[r2SCAN meta-GGA] TiTaC (P3m1, trigonal): formation energy = -0.68 eV/atom
[r2SCAN meta-GGA] BaGa2Se4 (Cccm, orthorhombic): formation energy = -1.28 eV/atom
[r2SCAN meta-GGA] TiNbCu2 (P4/nmm, tetragonal): formation energy = -0.01 eV/atom
[r2SCAN meta-GGA] ZnBe3Se4 (P-43m, cubic): formation energy = -0.89 eV/atom